Simulation summary

Compound  Space group  Method  Result
rhombohedral potassium hexafluoroaurate(V) (KAuF6)  R-3m, no. 166  DFT (r2SCAN)  potassium 3p occupation number per atom 6.0; potassium 3p band centre (filled states only, valence band top at zero) -9.36 eV; gold 5d occupation number per atom 7.9; gold 5d band centre (filled states only, valence band top at zero) -5.01 eV; fluorine 2p occupation number per atom 5.5; fluorine 2p band centre (filled states only, valence band top at zero) -2.02 eV
monoclinic Pt2SnBi2 intermetallic  P21/m, no. 11  r²SCAN+rVV10  average volume per atom 25 Å³ per atom